The (10-10) surface of TiWN2 in P63/mmc was studied in GGA-PBEsol, where its specific surface energy equals 1.73 J/m^2.

CaGa3N3 in R3m was studied in r²SCAN, where its total magnetic moment per atom equals 0.00 μB/atom.

terbium orthoferrite (TbFeO3) in R3c was studied in r²SCAN+U (remark: 4f moments left out), where its largest atomic magnetic moment equals 3.91 μB, its volume magnetization μ0M equals 0.00 T and its energy of the lowest non-ferromagnetic order relative to the ferromagnetic state equals -215 meV per magnetic atom. Experimentally, TbFeO3 (Pnma) has an ordered moment of 8.6 μB (for Tb, 1.5 K). Experimentally, TbFeO3 (orthorhombically distorted perovskite, Pnma) has a saturation magnetisation of 0.0137 T.

Within AMSET without the carriers' screening of phonons (r²SCAN's bands fitted to HSE06's, with spin-orbit coupling), AcAs in Fm-3m (temperature: 300, bands: hse06, carriers: holes, doping: 19) is found to have an AMSET hole drift mobility at room temperature of 101 cm2/V·s, a hole mobility μh at room temperature along the second-highest-mobility axis (AMSET) of 101 cm2/V·s, a relative contribution of polar optical phonons to hole scattering in the pure crystal at room temperature of 98 %, a hole POP scattering rate at room temperature (undoped crystal) of 56.8 per ps, a μh (p = 10¹⁹ cm⁻³, 300 K, AMSET) of 85 cm2/V·s and an AMSET electrical conductivity at room temperature for a hole concentration of 10¹⁹ cm⁻³ of 136 S/cm.